DFT results

## TiSi2 (#70), C54 structure, b < a < c, uniaxial strain perpendicular to (010), in-plane lattice parameters fixed
DFT-r2SCAN results
separation of the titanium–silicon neighbours most extended by the load at 15% applied tensile strain: 3.071 Å